AlB2-type TaB2 in P6/mmm, +2.4% uniaxial strain along [11-20]; GGA-PBEsol; density of states within about 0.2 eV of the Fermi energy: 0.328 states/eV per atom; average Fermi velocity: 8.716 10⁵ m/s; ΔE vs. the undeformed cell: 7.881 meV atom⁻¹; σ (uniaxial, tension positive): 11.38 GPa
Ni3Co3Ga2 in Pmmm; GGA-PBEsol; density of states within about 0.2 eV of the Fermi energy: 1.093 states/eV per atom; spin polarization near the Fermi level: -71.01 %; highest spin moment of any atom: 1.466 μB
W6NbTa in #123, (001) in-plane biaxial strain of +2%; DFT-LDA (remark: doubtful: the k-mesh, or the interpolation on it, may be too coarse); density of states within about 0.2 eV of the Fermi energy: 0.381 states/eV per atom
W2Zr2N3 in #12, under uniaxial strain of +0.8% in the [100] direction; r²SCAN; density of states within about 0.2 eV of the Fermi energy: 0.241 states/eV per atom; ΔE vs. the undeformed cell: 0.837 meV atom⁻¹; σ (uniaxial, tension positive): 2.485 GPa
Ti2FeTe4 in #12, keeping the FeCr2Te4 lattice; GGA-PBEsol; density of states within about 0.2 eV of the Fermi energy: 0.716 states/eV per atom; spin polarization near the Fermi level: -5.10 %; highest spin moment of any atom: 1.005 μB
K2NbCl2Br4 in C2/m; r²SCAN; density of states within about 0.2 eV of the Fermi energy: 1.051 states/eV per atom
RuFe2ZnC in P4/mmm; r²SCAN; density of states within about 0.2 eV of the Fermi energy: 0.649 states/eV per atom; spin polarization near the Fermi level: -43.14 %; highest spin moment of any atom: 2.376 μB
GaNiY2 in #123; SG4; density of states within about 0.2 eV of the Fermi energy: 0.630 states/eV per atom; average Fermi velocity: 3.901 10⁵ m/s
V4N in #221, (110) in-plane biaxial strain of +1%; MVS; density of states within about 0.2 eV of the Fermi energy: 1.080 states/eV per atom
RuAlMo4N2 in #187, under uniaxial strain of -1% in the [11-20] direction; r²SCAN; density of states within about 0.2 eV of the Fermi energy: 0.607 states/eV per atom; ΔE vs. the undeformed cell: 0.593 meV atom⁻¹; σ (uniaxial, tension positive): -1.980 GPa
Fe5Si in #189, (0001) in-plane biaxial strain of +1%; r²SCAN; density of states within about 0.2 eV of the Fermi energy: 0.753 states/eV per atom; spin polarization near the Fermi level: -58.04 %; highest spin moment of any atom: 2.707 μB
ZnNiAs in #216; HSE12; density of states within about 0.2 eV of the Fermi energy: 0.294 states/eV per atom; average Fermi velocity: 10.18 10⁵ m/s
Al2Rh4FeCd in #123; GGA-PBEsol; density of states within about 0.2 eV of the Fermi energy: 0.234 states/eV per atom; spin polarization near the Fermi level: -13.76 %; VRH shear modulus G: 91.30 GPa; VRH Young's modulus: 238.3 GPa; C11: 334.2 GPa; C12: 120.7 GPa
SnAuPd in #216; HSE; density of states within about 0.2 eV of the Fermi energy: 0.381 states/eV per atom; average Fermi velocity: 11.58 10⁵ m/s
Cu3Rh2 in #166; r²SCAN; density of states within about 0.2 eV of the Fermi energy: 0.841 states/eV per atom; VRH shear modulus G: 88.52 GPa; VRH Young's modulus: 231.7 GPa; C11: 362.4 GPa; C12: 138.7 GPa; C13: 121.8 GPa
Co4RhTa in #216; r²SCAN; density of states within about 0.2 eV of the Fermi energy: 1.034 states/eV per atom; spin polarization near the Fermi level: -56.01 %; highest spin moment of any atom: 1.880 μB
CuAuY2 in #26, keeping the La2AuCu lattice; TM; density of states within about 0.2 eV of the Fermi energy: 0.916 states/eV per atom
cubic perovskite NiBaO3, keeping the SrNiO3 lattice; HSE; density of states within about 0.2 eV of the Fermi energy: 0.324 states/eV per atom; highest spin moment of any atom: 1.046 μB
Li3Cu2Au4 in #12; HSE; density of states within about 0.2 eV of the Fermi energy: 0.212 states/eV per atom
MoTiY2CSi2 in #8; DFT-LDA; density of states within about 0.2 eV of the Fermi energy: 0.683 states/eV per atom
WP in Fm-3m; HSEsol; density of states within about 0.2 eV of the Fermi energy: 0.893 states/eV per atom; average Fermi velocity: 6.150 10⁵ m/s
Ru4WTa5 in #123; MS1; density of states within about 0.2 eV of the Fermi energy: 0.988 states/eV per atom
NiPd2PtGe4 in #6, uniaxial strain ∥ [001]: +4.5%, transverse dimensions constant; HSE; density of states within about 0.2 eV of the Fermi energy: 0.254 states/eV per atom
Sn2Tl4FeSc2 in #139, keeping the Sc2FeAl4Sn2 lattice; GGA-PBEsol; density of states within about 0.2 eV of the Fermi energy: 0.400 states/eV per atom; C11: 245.1 GPa; C12: 116.9 GPa; C13: 147.4 GPa; C33: 305.4 GPa; C44: -103.9 GPa